Simulation summary

r2SCAN + one-dimensional multiphonon theory with HSE06 coupling gives O-site Se (SeO) in monoclinic zirconium oxide (on the O site with 3 Zr neighbours at a mean 2.09 Å, net spin 0 μB at charge +4 and 1 μB at charge +3, in a metastable form at charge +4) (remark: it has rearranged away from the named sites; one charge is never the lowest (negative U); other routes probably dominate; depends on where the coupling is taken; such values missed their lab check badly, and real capture can be far faster) a direct multiphonon capture cross-section at 300 K (electron capture at charge +4) of 4.5e-18 cm².
RPBE on r2SCAN geometries gives vanadium-site Zn (Zn_{V}) in V2N (divanadium nitride) (space group #162) (remark: not checked against measurements) a solution energy (against bulk Zn and bulk V) of 2.58 eV.
detailed balance with unit sticking on r2SCAN+rVV10//rev-vdW-DF2 gives Hf(N(CH3)2)4 adsorbed on Si-terminated HfSi(210) (axes b < c < a) (remark: the same calculation in rev-vdW-DF2 missed its lab check on binding energies) a log10 of the desorption rate constant in s⁻¹ (200 °C) of -8.2, a log10 of the desorption rate constant in s⁻¹ (300 °C) of -2.7 and a log10 of the desorption rate constant in s⁻¹ (400 °C) of 1.2.
PBEsol on r2SCAN geometries predicts that vacancy-mediated migration of Rh in TaC (tantalum monocarbide) (space group #225) (on Ta's site, paired with a vacancy of Ta) (remark: not checked against measurements; activation energies built on it missed their lab check) has a migration barrier (in all three dimensions) of 4.86 eV and a top of the highest hop in which the guest moves (above the lowest guest-vacancy pair) of 2.32 eV.